Simulation summary

Within PBEsol, ordered Mg0.25Cd0.75S0.5Se0.5(010) [Cm, #8] (8.4 Å slab) is found to have an E_surf of 0.4 J m-2.
Within LDA, the (11-20) surface of HfMoCN [P3m1] (7.4 Å film) (remark: doubtful: it includes the strain energy of another functional's geometry) is found to have an E_surf of 3.2 J m-2.
CuAl3(010) [R-3m, #166] (5.6 Å slab) was studied in PET-OMat-S (machine-learned potential), where its E_surf equals 1.0 J m-2.
Within PET-OMAD-S (machine-learned potential), Ruddlesden-Popper barium orthoplumbate(001) [I4/mmm, #139] (19.9 Å slab) is found to have an E_surf of 0.6 J m-2.
PbSn4Se5(100) [I4/mmm, #139] (8.6 Å slab) was studied in PBE, where its E_surf equals 0.2 J m-2.
BeMgO2(11-20) [P3m1, #156] (4.5 Å slab) was studied in PBE, where its E_surf equals 0.8 J m-2.
The (0001) face of trivanadium tetrasulfide (V3S4) [P6_3/m, #176] (8.0 Å slab) was studied in rev-vdW-DF2 (remark: doubtful: it includes the strain energy of another functional's geometry), where its E_surf equals 1.2 J m-2.
Within revPBE+D3(BJ), rhombohedral diindium trioxide(0001) (14.6 Å slab) (remark: doubtful: it includes the strain energy of another functional's geometry) is found to have an E_surf of 1.5 J m-2.
LaIn3(111) [Pm-3m, #221] (8.2 Å slab) was studied in PBEsol+D3(BJ) (remark: doubtful: it includes the strain energy of another functional's geometry), where its E_surf equals 1.3 J m-2.
Within PET-OMat-S (machine-learned potential), the (11-20) surface of Ni2SSe [P-6m2] (7.0 Å film) is found to have an E_surf of 0.2 J m-2.
Within revPBE, MoIr(10-10) [R-3m, #166] (6.3 Å slab) (remark: doubtful: it includes the strain energy of another functional's geometry) is found to have an E_surf of 2.8 J m-2.
CsCl-type TaW(110) (9.2 Å slab) was studied in LDA (remark: doubtful: it includes the strain energy of another functional's geometry), where its E_surf equals 3.3 J m-2.
Si3CGe2(11-20) [P3m1, #156] (9.1 Å slab) was studied in PBEsol, where its E_surf equals 0.6 J m-2.
Within SevenNet-0+D3(BJ) (machine-learned potential), TiGeO4(010) [Cmmm, #65] (6.4 Å slab) is found to have an E_surf of 0.9 J m-2.
The (100) surface of Hg3SeTe2 [I-4m2] (4.5 Å film) was studied in PET-OMat-S+D3(BJ) (machine-learned potential), where its E_surf equals 0.2 J m-2.
The (010) surface of HfTiSi4 [Amm2] (5.4 Å film) was studied in PET-MAD-S 1.6 (machine-learned potential), where its E_surf equals 2.2 J m-2.
AgAl5(100) [C2/m, #12] (14.1 Å slab) was studied in PW91 (remark: doubtful: it includes the strain energy of another functional's geometry), where its E_surf equals 0.8 J m-2.
Within PBEsol, the (11-20) surface of TaNbN2 [P-6m2] (4.4 Å film) is found to have an E_surf of 2.8 J m-2.
The (001) surface of epsilon-Ag3Sn [Pmmn] (15.8 Å film) was studied in PBE, where its E_surf equals 0.6 J m-2.
Within r2SCAN, CdSiNSb(11-20) [P3m1, #156] (7.8 Å slab) is found to have an E_surf of 0.4 J m-2.
CSi3(11-20) [R3m, #160] (6.6 Å slab) was studied in PBE (remark: doubtful: it includes the strain energy of another functional's geometry), where its E_surf equals 0.9 J m-2.
Within LDA, ordered PbSe0.5Te0.5(11-20) [R-3m, #166] (6.7 Å slab) is found to have an E_surf of 0.7 J m-2.
Within PET-OMat-S (machine-learned potential), ordered AlP0.75As0.25(010) [Cm, #8] (7.8 Å slab) is found to have an E_surf of 0.8 J m-2.
Within PBE, ε-dititanium nitride(100) [P4_2/mnm, #136] (5.0 Å slab) is found to have an E_surf of 2.6 J m-2.